crystal; space group; system; theory; remark; result
Ni-Pd-Cd compound Ni3Pd3Cd2; No. 187; m/n superlattice, m = 1, n = 1; PBEsol+DMFT; -; "highest long-lived on-site d-electron moment in the paramagnetic (PM) phase 0.580 μ_B; maximum equal-time d-shell moment 1.013 μ_B; m*/m_band 3.503"
hafnium molybdenum tantalum oxide (HfMoTa2O8); No. 10; m/n superlattice, m = 1, n = 1; HSE06+D3(BJ); doubtful: it includes the strain energy of another functional's geometry; formation energy -2.53 eV/atom
zirconium palladium platinum germanide (ZrPdPtGe2); No. 119; -; TPSS; doubtful: it includes the strain energy of another functional's geometry; formation energy -0.59 eV/atom
MgCdTeSe; P4mm; 4 + 4 superlattice; r2SCAN; -; formation energy -0.83 eV/atom
Nb-Co-Rh compound Nb6CoRh; No. 200; m/n superlattice, m = 1, n = 1; SevenNet-0 (machine-learned potential); -; V/N 17.0 Å3/atom
Cs3RbK2BiAs; P3m1; 1 + 1 superlattice; PET-OMAD-S (machine-learned potential); -; V/N 45.9 Å3/atom
Hf-Ti-In compound Hf2Ti2In; No. 59; m/n superlattice, m = 2, n = 2; r2SCAN; -; formation energy -0.09 eV/atom
Ni-Mn-Bi compound Ni6MnBi; No. 166; m/n superlattice, m = 2, n = 2; PET-OMat-S (machine-learned potential); -; formation energy 0.04 eV/atom
HfZrCdC; C2/m; 2 + 2 superlattice; r2SCAN; -; formation energy -0.70 eV/atom
InGaSSe2; -; 2D form, bilayer, 180° twist, Se on top of Ga; r2SCAN+D3(BJ); -; computed energy band gap 0.00 eV
RuSi2; P4/mmm; -; r2SCAN; -; DOS near E_F (about ±0.4 eV) 0.285 states/eV per atom
SnAt2; -; 2D form, bilayer, 180° twist, At on top of Sn; rVV10; -; binding energy per unit area between the two layers 0.289 J m-2